DFT results

one-shot HSE06 on r2SCAN+rVV10 orbitals and geometries gives a free-standing (011) film of 10 cation layers cut from polar orthorhombic (Pca21) ZrO2 (polar axis c, bare) (remark: not checked against measurements) a parent-crystal ΔE vs. bulk monoclinic (P21/c) of 62.4 meV per cation.